Calculated properties

At the r²SCAN+rVV10 level, a single Ru adatom at an A step (with a square microfacet), with Al in every third site of its edge, of Ru(0001) (remark: this method missed its lab check on metal adatoms; the slab's magnetism may be an artefact; the added element's arrangement is assumed) shows an adsorption energy of the adatom attached to the step from the lower terrace, free-atom reference (negative = bound) of -6.330 eV.
At the RPBE level, a single Cu adatom at a close-packed step on Cu(100) with Ge in every other edge site (remark: the same calculation in r2SCAN+rVV10 missed its lab check on metal adatoms; the added element's arrangement is assumed) shows an adsorption energy of the adatom attached to the step from the lower terrace, free-atom reference (negative = bound) of -2.733 eV.
At the RPBE level, an Pt monomer at an A step, the kind with square microfacets, on Pt(111) (remark: the same calculation in r2SCAN+rVV10 missed its lab check on metal adatoms) shows an adsorption energy of the adatom attached to the step from the lower terrace, free-atom reference (negative = bound) of -4.576 eV.
At the r²SCAN+rVV10 level, an individual Cu adatom at the Ir(111) B-step with triangular microfacets (remark: this method missed its lab check on metal adatoms; the program warned about an electronic state) shows an adsorption energy of the adatom attached to the step from the lower terrace, free-atom reference (negative = bound) of -4.359 eV.
According to r²SCAN+rVV10, a single Rh adatom at a B-type step on Rh(111) with In in every other edge site (remark: this method missed its lab check on metal adatoms; the adatom is metastable, as it's lower once it enters or rearranges the surface; the slab's magnetism may be an artefact; the added element's arrangement is assumed) has an adsorption energy of the adatom attached to the step from the lower terrace, free-atom reference (negative = bound) of -5.035 eV.
According to PBEsol, a Ta monomer at a close-packed step on Mo(110) (remark: the same calculation in r2SCAN+rVV10 missed its lab check on metal adatoms) has an adsorption energy of the adatom attached to the step from the lower terrace, free-atom reference (negative = bound) of -8.618 eV.
According to RPBE, a single Al adatom at an A-type step on Al(111) with Si in every other edge site (remark: the same calculation in r2SCAN+rVV10 missed its lab check on metal adatoms; the adatom is metastable, as it's lower once it enters or rearranges the surface; the added element's arrangement is assumed) has an adsorption energy of the adatom attached to the step from the lower terrace, free-atom reference (negative = bound) of -2.992 eV.
At the RPBE level, a single Mo adatom at a close-packed step of fcc Co(100) (remark: the same calculation in r2SCAN+rVV10 missed its lab check on metal adatoms; the adatom is metastable, as it's lower once it enters or rearranges the surface) shows an adsorption energy of the adatom attached to the step from the lower terrace, free-atom reference (negative = bound) of -4.045 eV.